{"compound": "Ba3NiNb2O9", "space_group": "P-3m1", "system": "-2.25% uniaxial strain along [11-20]", "method": "DFT-HSE06", "calculated bandgap energy [eV]": 4.19}
{"compound": "FeCoPd4Ni10", "space_group": "C2/m", "system": "+1% uniaxial strain along [010], other dimensions held", "method": "DFT-HSE06", "calculated bandgap energy [eV]": 0.00}
{"compound": "In4Al3As4Bi3", "space_group": "R3m", "method": "rMS-RPBEl", "calculated bandgap energy [eV]": 0.00}
{"compound": "Pb4GaTaO8", "space_group": "Cmmm", "method": "DFT-HSE06", "calculated bandgap energy [eV]": 2.67}
{"compound": "C5H10N2O6", "space_group": "P21", "system": "at 8 GPa", "method": "HLE17", "calculated bandgap energy [eV]": 5.11}
{"compound": "FeCoNi4", "space_group": "P21/m", "method": "DFT-HSE06", "calculated bandgap energy [eV]": 0.00}
{"compound": "MgZrCu", "space_group": "P4/nmm", "method": "DFT-r2SCAN", "calculated bandgap energy [eV]": 0.00}
{"compound": "CsNa2P", "space_group": "R-3m", "method": "HSEsol", "calculated bandgap energy [eV]": 0.83}